Computed values

rigid-ion Morse (force field) predicts that cubic Ca₂O₆SnZr (space group Fm3̄m) (at 15 GPa) (remark: without LO-TO splitting) has a highest zone-center phonon of 1121 cm-1.